HSE06 run on Cd₃Hg₂S₂Te₈Zn₅ (P1) (remark: doubtful: it includes the strain energy of another functional's geometry) finished: ΔH_mix relative to HgZn₄STe₄ (I4̄) and HgCd₄STe₄ (I4̄) = 4.257 meV atom⁻¹